First-principles data

| Compound | Case | Theory | Remark | Result |
|---|---|---|---|---|
| gaseous c-C5F10 | name: decafluorocyclopentane | binary-encounter-Bethe (BEB) theory on Hartree-Fock orbitals with an ωB97M-V threshold | its ionization threshold is unsure | maximum total ionisation cross section by electron impact 15.2 Å² |
| hafnon (hafnium orthosilicate) | F_O-V_O pair, q = +1 | r²SCAN | such values missed their lab check | O 1s EB(defective) − EB(pristine) in the initial-state picture for an atom 3.3 Å from the defect centre 0.33 eV; O 1s EB(defective) − EB(pristine) in the initial-state picture for an atom 3.6 Å from the defect centre 0.54 eV; initial-state O 1s ΔBE referenced to the defect-free host (1 atom, distance to defect center 3.7 Å, algebraic minimum over 2 nonequivalent sites at that distance) 0.32 eV; initial-state ΔEB(O 1s) w.r.t. perfect crystal (one atom at r = 3.7 Å from defect center, higher-valued of 2 site types at this r) 0.39 eV; O 1s EB(defective) − EB(pristine) in the initial-state picture for an atom 5.0 Å from the defect centre 0.49 eV |
| reaction RuCl* → Ru* + Cl* on Ru/Si-terminated CsCl-type RuSi(110) | - | optB88-vdW//rev-vdW-DF2 | this method puts whole depositions too far uphill | surface reaction energy ΔE, each adsorbate in its own cell 0.83 eV |
| isolated Mo adatom on Cu(110) under 1.5% biaxial tensile strain | - | transition-state theory on RPBE with r2SCAN+rVV10's prefactor | not checked against measurements; the adatom is metastable, as it's lower once it enters or rearranges the surface; only a scale, as the barrier is under 3 kT | k_hop per path along the easiest direction (T = 400 °C) 1.1e+11 s⁻¹ |
| short-circuited TaN(111)/Al₀.₇₅Sc₀.₂₅N(0001)/TaN(111) capacitor with a wurtzite film and N-terminated electrodes | 8 cation monolayers, zigzag-chain minority-cation order, rs-TaN epitaxially strained to the film, abrupt interfaces, single-domain state, values for the interface that P points toward | r2SCAN+rVV10 | not checked against measurements; an electrode reconstructed | areal density of Al(film)–N(electrode) contacts 8.4 per nm²; minimum d(Al–N) across the interface (film Al, electrode N) 1.90 Å; average Al(film)–N(electrode) contact distance 1.91 Å; areal density of Sc(film)–N(electrode) contacts 2.8 per nm²; minimum d(Sc–N) across the interface (film Sc, electrode N) 2.09 Å; average Sc(film)–N(electrode) contact distance 2.09 Å |
| initially bare Si(100), with buckled dimers (p(2×2)), after adsorbing 5.1 H per nm² | 1.18 nm² cell | r2SCAN+rVV10 | - | mean net atomic charge (Bader) before modification, surface Si that gains 1 added H neighbours -0.01 e; mean Bader charge of surface Si bonded to 1 added H, after modification 0.70 e; mean Si–Si back-bond length before modification, for back bonds that stay intact, surface Si bonded to 1 of the added H 2.352 Å; mean interatomic distance along intact Si–Si back bonds in the modified surface, for surface Si binding 1 added H 2.372 Å |
| the reaction Mo(Cp)* + H* → Mo* + CpH* on Mo(110) | - | r2SCAN+rVV10//rev-vdW-DF2 | this method puts whole depositions too far uphill | surface reaction energy ΔE, each adsorbate in its own cell 0.68 eV |
| surface reaction Ir(acac)(CO)₂(ads) → Ir(CO)₂(ads) + acac(ads) on Ir(211) | acac: acetylacetonate | RPBE//rev-vdW-DF2 | the barrier may be too low, as DFT didn't follow the whole path; the top lies below the separated reactants or products | forward barrier Ea,fwd, referenced to the adsorbed reactant -0.08 eV; apparent activation energy relative to the gas-phase reactant -2.05 eV |
| the gas-phase ion-pair formation e⁻ + RhCp(cod) → RhCp⁻ + cod⁺ + e⁻ | cod: 1,5-cyclooctadiene | PBE0-D3(BJ)//ωB97X-D3(BJ) | not checked against measurements; the double hybrid and the other functionals disagree | 0 K thermochemical threshold energy 11.32 eV |
| wurtzite GaN with 66.7% Sc on the cation sublattice | relaxed lattice parameters and positions (zero stress), one Sc₃₂Ga₁₆N₄₈ SQS, no configurational averaging | r²SCAN | the same calculation in r2SCAN+rVV10 missed its lab check | ε∞ (E ⊥ c) 6.21; high-frequency relative permittivity ε∞ along c 6.75 |
| interstitial F in amorphous In-Ga-Zn oxide (In:Ga:Zn = 1:3:6) | at a site where it rests at charge -1 as a fluoride ion, with F bonded to Zn at 2.06 Å, Zn at 2.09 Å, Zn at 2.23 Å, Fermi level at the conduction band minimum, against ½F2 | HSE | a learned potential made the glass; not checked against measurements; one site in one model | formation energy in charge state -1 -3.62 eV |
| hydrogen interstitial near the heterointerface of an amorphous Al₂O₃ film on amorphous InGaZnO₄ | d = 5.2 Å from interface 2 into a-Al₂O₃, bonding: 1 O (q = +1), 1 Al (q = -1) | TASK | one site in one model; one charge is only metastable; the same calculation in HSE06 missed its lab check | thermodynamic transition level ε(+1/0) relative to the valence band maximum of amorphous InGaZnO₄ 4.81 eV; thermodynamic transition level ε(+1/-1) relative to the valence band maximum of amorphous InGaZnO₄ 2.92 eV |
| reaction Rh(acac)3(g) + Al(CH3CH(CH2)CH3)3(g) → RhAl(s) + 3 CH2CCH2(g) + 6 C2H4(g) + 6 CO(g) + 6 H2(g) | acac: acetylacetonate | ωB97M-V with measured sublimation enthalpies and rev-vdW-DF2's formation energy of the solid | this method missed its lab check | reaction enthalpy ΔH at T = 298 K 14.09 eV |
| amorphous Ga-Zn-O with Ga:Zn = 1:2 | O atom (bonded to 2 Ga and 1 Zn; 3.08 Å from the defect) at an O vacancy holding one H (charge +1; as H on metal; the missing O was bonded to 2 Ga and 1 Zn; nearest metals Ga at 1.7 Å, Zn at 2.9 Å, Ga at 3.0 Å, Zn at 3.4 Å and Zn at 3.4 Å) | r²SCAN | such values missed their lab check; a learned potential made the glass | ¹⁷O NMR quadrupolar coupling parameter C_Q -3.55 MHz; asymmetry parameter η of the electric field gradient tensor 0.88 |
| amorphous Ga-Zn-O with Ga:Zn = 1:5 | Zn atom (bonded to 4 O; 3.94 Å from the defect) at interstitial H (charge -1; as H on metal; nearest metals Zn at 1.6 Å, Zn at 1.7 Å, Zn at 2.2 Å, Zn at 2.8 Å and Zn at 3.2 Å) | r²SCAN | not checked against measurements; a learned potential made the glass; usually not the lowest form at this charge; includes a lasting rearrangement of the glass; without the cell's charged background, about 0.2 eV higher per unit of positive charge; with the core hole its sign may differ | ΔEB(Zn 1s, initial state) with respect to the pristine-film Zn average 0.16 eV; Zn 1s binding energy shift in the initial-state approximation, relative to the same atom without the defect 0.04 eV |
| α-cristobalite SiO₂(101) terminated by 4.9 non-geminal single silanol groups per nm² | reaction O-Ru(C5H5)* + H2 → O-RuH* + CpH (co-reactant's ligand exchange; following O-H* + RuCp2 → O-Ru(C5H5)* + CpH; the grafted Ru is bonded to one O and one OH of the surface), A = 1.63 nm² per surface cell | HSE06-D3(BJ)//r2SCAN+rVV10 | r2SCAN+rVV10 missed its lab check on barriers; a spin crossing wasn't calculated | activation barrier from the adsorbed state 1.48 eV; transition-state energy relative to the separated reactants 1.11 eV; reverse barrier from the adsorbed products 0.90 eV; overall activation energy, largest rise from any state to a later one, with desorption included 3.05 eV |